Simulation summary

TaW (Cmme) (-1% biaxial strain in the (100) plane) was studied in DFT (PBEsol), where its cell volume per atom equals 16.4 A^3/atom.